optB88-vdW run on AgInSn₂ (P4/mmm), (110) facet, 7.0 Å film finished: calculated VBM–CBM gap = 0.00 eV
PBEsol run on K₂TiF₅ (Immm), (100) facet, 6.0 Å film finished: electron affinity χ = 1.54 eV
r2SCAN run on NiFe (I4₁/amd), (001) facet, 12.4 Å film finished: total magnetic moment per atom = 1.87 μ_B/atom
HSE06 run on BaCu₂Sb₂Se₆ (P1̄), (010) facet, 20.4 Å film finished: specific surface energy = 0.06 J/m^2
PBEsol run on CaRu₂BSnSi (P4mm) finished: volume per atom = 16.3 Å^3/atom
HSE06 run on FrAuI₂Cl (I4/mmm) finished: heat of formation = -0.94 eV per atom
HISS run on Sr₂NiPt₅Ga₈ (Imma), far pair (remark: doubtful: it includes the strain energy of another functional's geometry) finished: pairwise interaction energy ΔE_int (positive = repulsive) = -0.040 eV
r2SCAN run on LaPdGe₂ (Cmcm), (001) facet, 6.6 Å film finished: E_vac − EF = 3.79 eV